Calculated properties

r2SCAN run on La2MgO4 (space group P42/ncm, #138) (remark: without LO-TO splitting) finished: highest-frequency Γ mode without LO–TO splitting = 674 1/cm
r²SCAN+rVV10 run on MoO2Cl2·H2O (space group Pmn21, #31) (remark: without LO-TO splitting) finished: highest-frequency Γ mode without LO–TO splitting = 3716 1/cm
r2SCAN run on CaZn(SCN)4 (space group C2, #5) (remark: without LO-TO splitting) finished: highest-frequency Γ mode without LO–TO splitting = 2210 1/cm
r²SCAN+rVV10 run on K3NaP2O6F2 (space group P-3m1, #164) (remark: without LO-TO splitting) finished: highest-frequency Γ mode without LO–TO splitting = 1166 1/cm